First-principles data

Q: What does r2SCAN give for Co2Al2Si (space group Pbcn) (no spin)?
A: The volume is 12.4 Å3/atom.